Formula; Space group; Case; Functional; Remark; Result; observed
decomposition of adsorbed SiCl3N(C(CH3)(NCH3))(CH3) to adsorbed SiCl2N(C(CH3)(NCH3))(CH3) and an adsorbed chlorine atom on the silicon-terminated (111) surface of CoSi2; -; -; harmonic transition-state theory on RPBE//rev-vdW-DF2; the saddle is mainly another motion than the bond's breaking; "log10 of the reverse rate constant in s⁻¹ at 300 °C, per site at unit coverages -7.9; log₁₀ of the surface reaction probability per collision from the gas phase at 300 °C -25.7"; -
CaZn11; I41/amd; r2SCAN structure; DFT-PBEsol; -; vF (Fermi-surface average) 8.38 ×10⁵ m/s; -
a-SiO2 (4.1 OH/nm²); -; "band of the rock of CH3 bonded to Si (the 2nd highest in wavenumber of 3 such; one mode per cell) at the reacting site after the step O-H* + SiMe3Cl → O-SiMe2Cl* + CH4, 1.5 nm² cell"; r2SCAN+rVV10; "such values missed their lab check in r2SCAN+rVV10; one small patch, and a learned potential made the glass; the product may have lower forms"; "harmonic frequency 753 1/cm; harmonic wavenumber with deuterium substituted for hydrogen 586 1/cm"; -
hydroxylated m-HfO2(-111) with terminal and bridging OH coverages of 2.3 and 2.3 nm⁻²; -; "F atom (in ClF, which has no bond to the surface; bonded to Cl; accepting an H bond from O) of reacted ClF3 (split into ClF2 (on Hf) and F (on Hf)), coverage 0.76 per nm²"; r2SCAN on r2SCAN+rVV10 geometries; "other products may be lower; less sure, as electrons probably drifted into a level that the hole pulls down"; "net Bader charge of the core-ionized fluorine atom, core-hole charge included 0.09 e; screening electrons gained by the adsorbate with the core hole (Bader count, which overstates charge transfer) 0.28"; -
third transition state in the aqueous cleavage of the Al-O bond of Al(OH)2(H2O)-OSi(OH)3 (a cluster model of a silicate of Al) by HCl; -; "3 further explicit waters, etchant at 1 mol/L, its parts already together, a path on which the metal first binds the new group; at this point: Al-O breaks"; ωB97M-V/SMD//B3LYP-D4; -; "Wiberg index of the scissile Al–O bond to the leaving group 0.16; net atomic charge of the aluminum centre from intrinsic atomic orbitals 1.38 e; IAO-derived partial atomic charge on the O being displaced -0.87 e"; -
aqueous [TiO(C2H3O2)(OH)2(H2O)2]⁻; -; "octahedral, singlet, ligand bound by 1 carboxyl O; ligand, in any protonation state: acetate"; B3LYP-D4/C-PCM with 12 explicit outer waters; -; "average distance from titanium to the coordinated carboxyl oxygen 2.098 angstrom; mean distance from titanium to its oxo oxygen atoms 1.677 angstrom; mean bond length ⟨Ti–OH⟩ 1.917 angstrom; mean Ti–O(H2O) bond length 2.396 angstrom; no. of H-bonds donated to outer H₂O 5; number of hydrogen bonds accepted from outer-sphere water molecules 9"; -
4H-SiC; -; Al at the Si position, in its lowest form at each charge; DFT-HSE06; not checked against measurements; "(-/0) charge transition level above the VBM 0.23 eV; dε(0/-1)/dP, referenced to the VBM 1 meV/GPa; pressure dependence of the (0/-1) level depth below EC, d(EC − ET)/dP 1 meV/GPa"; SiC (4H, P63mc): defect level above the valence band = 200 meV (for Al, shallow acceptor)
amorphous In-Ga-Zn oxide (In:Ga:Zn = 1:1:4); -; O atom (neighbours Ga at 1.82 Å (which has 4 O), Zn at 1.97 Å (4 O), In at 2.08 Å (6 O)), defect-free, quenched sample 4, 1 eV broadening, energy scale calibrated to ZnO's measured peak; r2SCAN with a full core hole; "such values missed their lab check; a learned potential made the glass"; "O K-edge XANES onset energy at σ = 0.25 Mb 531.91 eV; centroid energy of the O K-edge absorption spectrum between 528 and 548 eV 538.60 eV; oxygen K-edge absorption peak energy (1st of 4 peaks) 534.6 eV; energy of the 2nd of 4 peaks in the O K-edge XANES 537.2 eV; O K-edge absorption peak energy (3rd of 4 peaks) 541.2 eV; O K-edge XANES peak energy (peak 4 of 4) 545.5 eV"; -
CHCHC* → CHC* + CH* on Si-terminated tetragonal WSi2(112); -; -; optB88-vdW//rev-vdW-DF2; "not checked against measurements; the surface itself rearranges"; energy change of the surface reaction, each species adsorbed on its own 0.14 eV; -
magnesium–yttrium neutral-atom pair in isolation; -; lowest electronic state found, the interaction energy over the bare nuclei's repulsion; scalar-relativistic r2SCAN; not checked against measurements; "φ(r = 0.2 Å) 0.263; φ(r = 0.25 Å) 0.204; φ(r = 0.3 Å) 0.160; φ(r = 0.35 Å) 0.128; φ(r = 0.4 Å) 0.104; φ(r = 0.45 Å) 0.0866"; -
P21/c monoclinic HfO2 with cation-site Y (6.25%) and anion-site F (3.12%); -; stress-free, one quasi-random Hf30Y2O62F2 cell; DFT-HSE06; not checked against measurements; "min(apc, bpc, cpc) 5.153 angstrom; intermediate pseudocubic lattice parameter 5.184 angstrom; maximum pseudocubic lattice parameter 5.326 angstrom"; -
the reaction CH2CN* → CH2* + CN* on Al/Co-terminated CoAl(110); -; -; harmonic transition-state theory on rev-vdW-DF2; this method missed its lab check on barriers; "log10(kf/s⁻¹) at 200 °C 2.0; log10(kf/s⁻¹) at 300 °C 4.0; log10(kf/s⁻¹) at 400 °C 5.3; log10 of the reverse rate constant in s⁻¹ at 300 °C, per site at unit coverages 2.7"; -
Cu; Fm-3m; freestanding 1.79 nm thick membrane with (100) surface orientation, made, 10 atomic layers, 300 K, current along [011]; DFT-r2SCAN; not checked against measurements; "width-normalized ballistic conductance at ΔEF = -0.2 eV 25.5 G₀/nm; width-normalized ballistic conductance at ΔEF = -0.1 eV 26.1 G₀/nm; width-normalized ballistic conductance at ΔEF = +0.1 eV 27.4 G₀/nm; width-normalized ballistic conductance at ΔEF = +0.2 eV 27.7 G₀/nm"; -
detachment of the C(CH2CH2)CHCHCHCH ring from Ru(cyclo[C(CH2CH2)CHCHCHCH])* on Ru(10-11), with both the ring and Ru remaining adsorbed; -; -; optB88-vdW//rev-vdW-DF2; this method puts whole depositions too far uphill; energy change of the surface reaction, each species adsorbed on its own -0.07 eV; -
free-standing (111) slab of polar orthorhombic (Pca21) ZrO2 with 5 cation layers; -; polar axis c, with 1 HCl taken up on each face per 46 Å² cell; r2SCAN+rVV10; "not checked against measurements; it may have no barrier to the lower form; only metastable"; "layer-resolved ECoN, cation layer 1 from the positive (P+) polar surface 5.8; layer-resolved ECoN, cation layer 2 from the positive (P+) polar surface 6.3; layer-resolved ECoN, cation layer 3 from the positive (P+) polar surface 6.5; layer-resolved ECoN, cation layer 4 from the positive (P+) polar surface 6.4; layer-resolved ECoN, cation layer 5 from the positive (P+) polar surface 5.9"; -
hawleyite (CdS); -; Ag at the Cd position; DFT-r2SCAN; -; QTAIM charge of the Ag atom with the defect in the -1 charge state 0.41 e; -
GaAs; -; Sn at the Ga position adjacent to a Ga-site vacancy, charge -2, atom: Sn with 4 As at 2.59 to 2.63 Å, part of the defect; r2SCAN ΔSCF; "such values missed their lab check, which had only other elements; one k-point can split like atoms by about 0.3 eV"; "Sn 3d XPS chemical shift vs. Sn on the Ga site (q = +1) -0.85 eV; initial-state contribution to the Sn 3d core-level shift relative to substitutional Sn on the Ga site in charge state +1 -0.83 eV; final-state relaxation contribution to the Sn 3d BE shift (reference: Sn on the Ga sublattice at charge +1) -0.02 eV"; -
beta-Ga2O3; C2/m; Al at the Ga position adjacent to a Ga self-interstitial, charge +1, on the Ga site with 4 O at 1.84 to 1.87 Å, atom: Ga with 4 O at 1.95 to 2.05 Å, 1 Ga at 2.26 Å and 1 Al at 2.60 Å, part of the defect; PBEsol ΔSCF on r2SCAN geometries; such values missed their lab check, which had only other elements; Ga 2p binding energy minus its site-averaged value in the defect-free lattice -0.21 eV; -
cleavage of the Ge–O bond by HCl in water for the Ge(OH)3-OSi(OH)3 cluster model of oxidized SiGe; -; 3 further explicit waters, etchant at 1 mol/L, its parts already together, associative path; ωB97M-V/C-PCM//B3LYP-D4; this method missed its lab check; Gibbs free energy of the product complex relative to the separated reactants at 25 °C 10.7 kJ/mol; -
substitutional Mo on Al sites at the (101)[010] symmetric tilt grain boundary of θ-phase CuAl2; -; substituting for Al 1.4 Å from the boundary plane, one solute atom per 0.92 nm²; DFT-r2SCAN; "not checked against measurements; a lower structure of the clean boundary exists"; E_seg relative to a substitutional site in bulk CuAl2 (negative if bound) -0.28 eV; -
H-terminated Si(110); -; neutral Sn atom on Si's site, 1.25 nm² cell; HSE06-D3(BJ)//r2SCAN+rVV10; its k-points omit Γ, so the gap may be too wide; "theoretical gap of the thin slab with its surface states (with Sn in the third atomic layer) 1.88 eV; highest occupied level of the slab (with Sn in the third atomic layer, relative to vacuum) -5.23 eV; lowest unoccupied level of the slab (with Sn in the third atomic layer, relative to vacuum) -3.35 eV; theoretical gap of the thin slab with its surface states (with Sn in the fourth atomic layer) 1.89 eV; highest occupied level of the slab (with Sn in the fourth atomic layer, relative to vacuum) -5.22 eV; lowest unoccupied level of the slab (with Sn in the fourth atomic layer, relative to vacuum) -3.33 eV"; -
monoclinic (P21/c) Hf0.5Zr0.5O2 with Gd on 6.25% of the cation sites and compensating vacancies on 1.56% of the O sites; -; clamped to the polar phase's (001) plane at -1% biaxial strain, in its own lowest orientation, one quasi-random Hf15Zr15Gd2O63 cell; DFT-PBEsol; not checked against measurements; energy relative to the polar orthorhombic Pca2_1 film -29.2 meV per formula unit; -
LuNiAl4; Cmcm; r2SCAN structure, axes a < c < b; r2SCAN + SOC; -; "product of bulk resistivity and electron mean free path for current along a, with constant mean free path 11.8 ×10⁻¹⁶ Ω m²; b-axis ρ₀λ figure of merit in the constant-mean-free-path approximation 37.5 ×10⁻¹⁶ Ω m²; product of bulk resistivity and electron mean free path for current along c, with constant mean free path 14.4 ×10⁻¹⁶ Ω m²; resistivity-mean free path product ρλ in the constant-λ approximation (from the orientationally averaged conductivity) 16.6 ×10⁻¹⁶ Ω m²"; -
Zn in place of one Ti atom 1.3 Å below the Al-terminated Al3Ti(110) surface; -; Zn relaxes off the site; rev-vdW-DF2; this method missed its lab check on pure metals; "E_sub (Zn replacing Ti, solid Zn and Ti as references) 1.58 eV; energy of segregation from the corresponding site 4.0 Å deep to this site (negative if favorable) -0.13 eV"; -